HSE06 gives Fe substituting for Ru (next to 2 Al, 2 Rh, 4 Ru and 6 Ti) in Ti2Ru3RhAl2 (Pmm2) (1 in 12) a density of states within about 0.4 eV of the Fermi energy of 0.251 states/eV per atom. PBEsol gives Sc₃CoIn(101̄0) surface (#194) (17.7 Å film) a density of states within about 0.2 eV of the Fermi energy of 0.868 states/eV per atom.